1. Σ53 (720)[001] symmetric tilt grain boundary in fcc Al: r2SCAN nearest-neighbour Al–Al spacing (minimum) 2.56 Å